{"formula": "reaction Ru(EtCp)2* → Ru(EtCp)* + (EtCp)* on Ru(10-15) precovered with 5.9 O per nm²", "case": "1.69 nm² cell", "xc": "rev-vdW-DF2", "remark": "this method missed its lab check on clean surfaces' barriers; the layer rearranges into a higher form than its reference, and a lower one may exist; the search may have missed a lower arrangement of the layer", "energy of the transition state relative to the gas-phase reactant [eV]": -1.58, "energy of the transition state less that on the clean surface, both relative to the gas [eV]": 1.44}
{"formula": "reaction Mo(C6H6)2* → Mo(cyclo[CCHCHCHCHCH])(C6H6)* + H* on Mo(321) precovered with 10.8 H per nm²", "case": "1.67 nm² cell", "xc": "optB88-vdW//rev-vdW-DF2", "remark": "the same calculation in rev-vdW-DF2 missed its lab check on clean surfaces' barriers", "energy of the transition state relative to the gas-phase reactant [eV]": -2.14}
{"formula": "H loss from adsorbed NH₃ to give NH₂* and H* on Ir(111) after preadsorption of 1.2 C5H5 per nm²", "case": "1.61 nm² cell", "xc": "r2SCAN+rVV10//rev-vdW-DF2", "remark": "the same calculation in rev-vdW-DF2 missed its lab check on clean surfaces' barriers; any barrier to entering the layer is left out", "energy of the transition state relative to the gas-phase reactant [eV]": 0.13}
{"formula": "reaction Rh(MeCp)(chd)* → Rh(cyclo[CH2CHCHCHCHCH])(MeCp)* + H* on Rh(211) precovered with 7.9 O per nm²", "case": "1.78 nm² cell, chd: 1,3-cyclohexadiene", "xc": "optB88-vdW//rev-vdW-DF2", "remark": "the same calculation in rev-vdW-DF2 missed its lab check on clean surfaces' barriers; the surface itself rearranges; the layer rearranges into a higher form than its reference, and a lower one may exist", "energy of the transition state relative to the gas-phase reactant [eV]": -0.17}